Simulation summary

TaAlMg$_{2}$O$_{6}$ [R3] by r2SCAN with the gap of HSE06, with independent particles -> highest principal long-wave refractive index 1.89, energy of the single oscillator that stands for its dispersion 10.5 eV
MgSn(BO3)2 [R-3] by r2SCAN with the gap of HSE06, with independent particles -> highest principal long-wave refractive index 1.76, energy of the single oscillator that stands for its dispersion 12.4 eV